[LAK on r2SCAN geometries] In-Ga-Zn oxide (amorphous, 1:3:2 metal atomic ratio), O atom (neighbours Ga at 1.92 Å (which has 3 O), Zn at 2.01 Å (5 O), Zn at 2.07 Å (4 O), In at 2.26 Å (6 O); 3.02 Å from the defect) at an O vacancy holding one H (charge 0; as H on metal; the missing O was bonded to 1 In, 1 Ga and 1 Zn; nearest metals Zn at 1.8 Å, Ga at 1.8 Å, In at 2.5 Å, Ga at 3.1 Å and Zn at 3.2 Å) (remark: not checked against measurements; a learned potential made the glass; this form is never the stable one in HSE06): isotropic ¹⁷O hyperfine coupling = -60.8 MHz, principal ¹⁷O hyperfine value (smallest in size) = -50.7 MHz, principal ¹⁷O hyperfine value (middle in size) = -50.8 MHz, principal ¹⁷O hyperfine value (largest in size) = -80.9 MHz
[r2SCAN with HSE06 band edges] rutile SnO2 in P4_2/mnm, Ta at an interstitial site (Ta_i), dopant-favourable growth limit, μ_Ta − μ_Ta(elemental) = -3.92 eV (remark: a lower state may be missing; an unsure finite-size correction; not checked against measurements): formation energy with Fermi level at valence band top (charge +5) = -7.23 eV, formation energy with Fermi level at valence band top (charge +4) = -4.85 eV, formation energy with Fermi level at valence band top (charge +3) = -2.91 eV, formation energy with Fermi level in mid gap = -0.10 eV
[CCSD(T)//ωB97X-D3(BJ)] the gas-phase dissociative electron attachment e⁻ + SbHBr → SbH⁻ + Br (remark: not checked against measurements): thermochemical threshold energy at 0 K = 1.31 eV
[DD-PBE0] O vacancy that has trapped two H in amorphous In–Ga–Zn oxide of composition In:Ga:Zn = 3:1:1, Fermi level at E_c, μ referenced to ½E[O2] and ½E[H2] (remark: a learned potential made the glass; not checked against measurements): standard deviation over sites of the formation energy (charge +2) = 0.63 eV, standard deviation over sites of the formation energy (charge 0) = 0.60 eV
[collision theory for hard spheres 5 Å across] the gas-phase reaction HCl + Si(O)(OSiH3)2 → SiCl(OH)(OSiH3)2, second reactant: a molecular model of a silanone, which is an Si=O; surface modeled: silica (remark: not checked against measurements; no saddle was found, and the real rate may be far lower): log10 of an upper bound on the rate constant in cm³ molecule⁻¹ s⁻¹ (100 °C, high-pressure limit) = -9.4, log10 of an upper bound on the rate constant in cm³ molecule⁻¹ s⁻¹ (200 °C, high-pressure limit) = -9.3, log10 of an upper bound on the rate constant in cm³ molecule⁻¹ s⁻¹ (300 °C, high-pressure limit) = -9.3, log10 of an upper bound on the rate constant in cm³ molecule⁻¹ s⁻¹ (400 °C, high-pressure limit) = -9.3
[r²SCAN] additional C atom in a-WSi2, in one cell, at the most stable site, with nearby atoms Si 1.87, Si 1.93, Si 1.98, Si 1.99, Si 1.99 Å away (remark: a learned potential made the glass): Bader charge of C = -2.80 e, rough partial volume of C = 1.5 Å³, largest displacement of a host atom (one of Si) = 0.31 Å
[r2SCAN+rVV10] O-deficient, Sb-doped monoclinic HfO2 (P21/c), 18.8% of cation sites holding Sb and 4.69% of O sites empty for charge neutrality, stress-free, Hf26Sb6O61 SQS supercell, one configuration (remark: not checked against measurements): shortest edge of the pseudocubic cell = 5.143 Å, middle edge of the pseudocubic cell = 5.181 Å, longest edge of the pseudocubic cell = 5.384 Å
[r2SCAN+rVV10] amorphous Si-O-C network in which 9% of the atoms are C and none are H (model stoichiometry Si42C10O64), one H2O molecule, passing through a ring of 7 Si, 2 C and 5 O at one periodic cell's bottleneck, centred 1.54 Å from the nearest atom of the undisturbed structure, closest contact 1.69 Å between H of the gas and O of the glass (remark: the glass is a bond-switching model; for the intact gas, which may also react with the glass): length of the hop over the barrier = 3.3 Å, largest net move of an atom of the glass in the hop over the barrier = 1.0 Å, barrier of that single hop from its shallower side (at coarser settings) = 0.43 eV, barrier of that single hop from its deeper side (at coarser settings) = 1.26 eV
[r2SCAN on r2SCAN+rVV10 geometries] distorted cubic TaN(100) without adsorbates, O atom (bonded to H and C, and to Ta of the surface) of intact adsorbed EtOH, coverage = 0.65/nm2 (remark: the thin slab distorts; the surface is metastable, as it has a lower form): Bader charge of O (ground state) = -1.22 e, Bader charge of O (with the core hole, counting its charge) = -1.15 e, adsorbate's gain of Bader electrons with the core hole (which overstates the charge transfer) = 0.46
[PBEsol on r2SCAN+rVV10 geometries] Pca2_1 HfO2(111) ferroelectric capacitor with Al(111) electrodes under short-circuit boundary conditions, 6 cation layers thick, fcc Al strained to match the film, abrupt interfaces, single domain, polarization referenced to cubic fluorite (remark: the same calculation in r2SCAN+rVV10 missed its lab check; includes any change in the interface's bonding): change in the electron barrier on polarization switching (pointing away from the electrode minus toward it) = -0.16 eV
[RPBE] Cl substituting for Ti at the coincidence interface of C54 TiSi2(001) with Ru(0001), solute areal density 1/(0.79 nm²), lattice-matched with 1:3 surface cells at a relative rotation of 29.9°, Ru lattice strained 2% and 1.4%, lattice parameters ordered a < b < c (remark: not checked against measurements; an idealized interface, with no sites tried inside the Ru): segregation energy from a substitutional site in bulk TiSi2 (negative if bound) (most stable site) = -1.05 eV
[transition-state theory on rev-vdW-DF2//r2SCAN+rVV10] otherwise Cl-covered Si(001)-2×1, reaction GeH4(g) → GeH3* + H* (dissociative adsorption) at the two atoms of one dimer (bare Si and bare Si), 2.36 nm² cell (remark: r2SCAN+rVV10 missed its lab check on barriers): log10 of the rate of crossing the barrier in s⁻¹ (from the gas at 1 Torr, per free site, 400 °C) = 4.3, log10 of the rate of crossing the barrier in s⁻¹ (from the gas at 1 Torr, per free site, 600 °C) = 4.0, log10 of the rate of crossing the barrier in s⁻¹ (from the gas at 1 Torr, per free site, 800 °C) = 3.9, log10 of the rate of crossing the barrier in s⁻¹ (from the gas at 1 Torr, per free site, 1000 °C) = 3.8, log10 of the rate constant of crossing the barrier in s⁻¹ (from the adsorbed state, 400 °C) = 10.2, log10 of the rate constant of crossing the barrier in s⁻¹ (from the adsorbed state, 600 °C) = 10.7